gas-phase dissociative ionization e⁻ + SiMe2(tBu) → SiMe2⁺ + tBu + 2 e⁻; ωB97M-V//ωB97X-D3(BJ) (remark: not checked against measurements); 0 K thermochemical threshold energy: 9.89 eV
α-cristobalite SiO2(101) with 4.9 single silanols per nm², surface Si atom (bonded to 3 O, and to C of the adsorbate; 1.6 Å below the adsorbate-free surface's top heavy atom) beside reacted C2H2 (turned into C2H3O (with OH from the slab, on Si)), coverage 0.61 per nm²; r²SCAN ΔSCF on r²SCAN+rVV10 geometries (remark: its lab check passed, but had no case like this; other products may be lower); Si 2p3/2 XPS binding energy referred to the vacuum level of the surface before adsorption and calibrated to a single measured peak: 108.02 eV; ΔBE(Si 2p3/2) vs. the substrate peak: -0.62 eV; initial-state contribution to the substrate-referenced silicon 2p3/2 binding-energy shift: -0.41 eV; final-state term of ΔEB(Si 2p3/2) relative to the substrate peak: -0.21 eV
gallium zinc oxide (amorphous, 2 Ga per 1 Zn), hydroxyl's O at interstitial H (charge +1); r²SCAN ΔSCF (remark: a learned potential made the glass; without the cell's charged background, about 0.2 eV higher per unit of positive charge; some sites include a lasting rearrangement of the glass); O 1s BE shift vs. the defect-free film's O mean (average of 6 sites): 1.28 eV; O 1s chemical shift with respect to the average O 1s binding energy in the defect-free film, lowest of 6 sites: 0.92 eV; O 1s binding energy minus its mean over O atoms in the defect-free film, highest of 6 sites: 1.76 eV
pristine RuAl(110), N atom (bonded to 2 C and Hf, and to Ru of the surface; one of 2 alike) of intact adsorbed HfCp(NMe2)3, coverage = 1.00/nm2; RPBE ΔSCF on r²SCAN+rVV10 geometries (remark: not checked against measurements; partly dissociated, with a bond stretched by over 18%; at best metastable, as a reacted form is lower); work-function-corrected N 1s BE shift (adsorbate-free surface Φ added) relative to N coordinated to 2 C and one Hf in tris(dimethylamino)cyclopentadienylhafnium vapor: 0.22 eV
SOCl2 adsorbed on bare Si(100), with buckled dimers (p(2×2)), coverage 0.85 per nm², intact; rev-vdW-DF2//r²SCAN+rVV10 (remark: the same calculation in r2SCAN+rVV10 missed its lab check; at best metastable, as a reacted form is lower in r2SCAN+rVV10; a bond of the surface opens); adsorption energy, defined as E(adsorbate/surface) − E(surface) − E(free adsorbate): -2.46 eV
hydroxylated bixbyite In₂O₃(111) with 3.4×10¹⁴ cm⁻² bridging OH groups, reaction O-H* + Si2Cl6 → O-Si(SiCl3)Cl2* + HCl (first ligand exchange; SiCl3 = trichlorosilyl), in-plane supercell area 1.78 nm²; transition-state theory on HSE06-D3(BJ)//r²SCAN+rVV10 (remark: r2SCAN+rVV10 missed its lab check on barriers; other bonds change too); common logarithm of the rate constant in s⁻¹ for the adsorbed reactant to cross the barrier at 100 °C: 7.3; common logarithm of the rate constant in s⁻¹ for the adsorbed reactant to cross the barrier at 200 °C: 8.3; common logarithm of the rate constant in s⁻¹ for the adsorbed reactant to cross the barrier at 300 °C: 8.9; common logarithm of the rate constant in s⁻¹ for the adsorbed reactant to cross the barrier at 400 °C: 9.4
the reaction Al(C2H5)3* + TiBr4* → Al(C2H5)3Br* + TiBr3* on Al-terminated Al3Ti(110); harmonic transition-state theory on rev-vdW-DF2 (remark: this method missed its lab check on barriers; the program warned about an electronic state; the saddle is only one stage's, and another may be higher; DFT didn't follow the whole path; a reactant or product has no intact minimum); lg(k_rev/s⁻¹) at 300 °C, site-normalised, unit coverages: 10.5
non-crystalline InGaZnO₄ formed by cooling at 3 kelvin per picosecond, hydroxyl's O at interstitial H (charge +1); LAK on r²SCAN geometries (remark: such values missed their lab check; a learned potential made the glass; some sites include a lasting rearrangement of the glass); size of the quadrupole coupling C_Q of ¹⁷O (mean over the 3 sites where it's bonded to 1 In, 1 Ga and 1 Zn): 5.69 MHz; mean absolute ¹⁷O NQCC (C_Q) for the 3 sites with a first coordination shell of 1 In and 1 Zn: 5.52 MHz; mean absolute ¹⁷O NQCC (C_Q) for the 4 sites with a first coordination shell of 1 In and 2 Zn: 5.09 MHz